Within r²SCAN, LaY2In (I-4m2) is found to have a heat of formation of -0.31 eV per atom. Within r2SCAN+rVV10, C7H8Br3N (P2_1/c) is found to have a heat of formation of -0.12 eV per atom. Within r²SCAN, Ba5Yb8Zn4O21 (I4/m) is found to have a heat of formation of -2.93 eV per atom. Within r²SCAN, Ag1 Au1 Ca4 N2 (Amm2) is found to have a heat of formation of -0.82 eV per atom. Ba3 Ge1 O5 (R3m) was studied in r²SCAN, where its heat of formation equals -2.68 eV per atom. Within r²SCAN, F2 O2 Rb2 (P2_1/c) is found to have a heat of formation of -1.87 eV per atom. Ga4 Sc1 V2 (I4/mmm) was studied in r²SCAN, where its heat of formation equals -0.51 eV per atom. Ag1 I6 Lu1 Rb2 (Fm-3m) was studied in r2SCAN+rVV10, where its heat of formation equals -1.32 eV per atom. Within r²SCAN, Al1 Eu1 Sn1 (P6_3/mmc) is found to have a heat of formation of -0.58 eV per atom. Within r²SCAN, Ag1 Cu1 La1 Sn2 (I-4m2) is found to have a heat of formation of -0.45 eV per atom. Within r2SCAN+rVV10, Br2 Si1 Y2 (R-3m) is found to have a heat of formation of -1.60 eV per atom. Within r²SCAN, O24 P6 Sn4 Sr1 (R-3) is found to have a heat of formation of -2.34 eV per atom. Si11 Sr8 (Imm2) was studied in r²SCAN, where its heat of formation equals -0.46 eV per atom. Within r²SCAN, F5 Hg1 Rb1 (C2/m) is found to have a heat of formation of -1.67 eV per atom. Ba6PtTi5O18 (P3m1) was studied in r²SCAN, where its heat of formation equals -3.14 eV per atom. Within r2SCAN+rVV10, C14H8S2 (P21/c) is found to have a heat of formation of 0.05 eV per atom. Bi1 Sb1 Sc2 (P6_3/mmc) was studied in r2SCAN+rVV10, where its heat of formation equals -1.00 eV per atom. Within r²SCAN, In1 Mg2 Pt3 (P-3m1) is found to have a heat of formation of -0.77 eV per atom. ZrCrAl6 (P4/mmm) was studied in r²SCAN, where its heat of formation equals -0.33 eV per atom. Within r²SCAN, Ga1 In2 La1 Pd4 (R-3m) is found to have a heat of formation of -0.69 eV per atom. Ba1 Ni1 Np1 O6 (C2) was studied in r2SCAN+U, where its heat of formation equals -2.26 eV per atom. Within r²SCAN, As2 Ca1 Mn2 (I4/mmm) is found to have a heat of formation of -0.83 eV per atom. Within r2SCAN+rVV10, Al1 Cs1 H8 N4 (P4/n) is found to have a heat of formation of -0.61 eV per atom. Within r²SCAN, Mg7 Mn1 (P-6m2) is found to have a heat of formation of 0.04 eV per atom. Within r²SCAN, Pd3PtCu12 (P4/mmm) is found to have a heat of formation of -0.11 eV per atom. Within r²SCAN, Al1 Co1 Ni1 Sc2 (Imm2) is found to have a heat of formation of -0.47 eV per atom. Cs2 Po3 Th1 (C2/m) was studied in r2SCAN+rVV10, where its heat of formation equals -1.21 eV per atom. Within r²SCAN, As1 Ir2 La2 O2 P1 (P4mm) is found to have a heat of formation of -2.12 eV per atom. Within r²SCAN, Fe2 Ni8 Si1 (C2/m) is found to have a heat of formation of -0.17 eV per atom. Within r²SCAN, Al8 Hf2 Ni1 (P4/mmm) is found to have a heat of formation of -0.44 eV per atom. BaLa5Sb6 (C2/m) was studied in r2SCAN+rVV10, where its heat of formation equals -1.41 eV per atom. Ac1 Co2 Cs2 O6 (R-3m) was studied in r2SCAN+U, where its heat of formation equals -1.78 eV per atom.